Crystal & Symmetry & measured & Theory & B$_0$ [GPa] \\
\hline
Nb$_2$VO$_3$ & P4mm & - & r2SCAN meta-GGA & 229 \\
Th4CoPd14In & C2/m & - & DFT (PBEsol) & 160 \\
HfTaOs$_4$Al$_2$ & P4/mmm & - & r2SCAN meta-GGA & 262 \\
Ti$_{13}$Ga$_3$B$_{20}$ & Pmmm & - & r2SCAN meta-GGA & 220 \\
Ca6AuO8 & I4/mmm & - & r2SCAN meta-GGA & 106 \\
Co$_2$B$_6$O$_9$F$_3$(NO$_3$) & R3 & - & r2SCAN+U+rVV10 & 67 \\
anticotunnite Li$_2$O & - & bulk modulus = 188 GPa (anti-cottunite) & r2SCAN meta-GGA & 81 \\
ThTe$_2$I$_2$ & P$\bar{1}$ & - & r2SCAN+rVV10 & 16 \\
Fe$_9$O$_{14}$ & P2$_1$/c & - & r2SCAN+U & 203 \\
NaLi$_3$Mo$_2$Tc$_2$O$_{12}$ & Pn$\bar{3}$ & - & r2SCAN meta-GGA & 156 \\
FeAlSi & P4/nmm & - & r2SCAN meta-GGA & 147 \\
Mn3SiB & Pm-3m & - & r2SCAN meta-GGA & 78 \\
YMnB$_2$ & Pnma & - & r2SCAN meta-GGA & 118 \\
CuCrO3 & Im-3 & - & r2SCAN+U & 228 \\
SmCoGe & P4/nmm & - & r2SCAN meta-GGA & 83 \\
MoFeC & Fdd2 & - & r2SCAN meta-GGA & 230 \\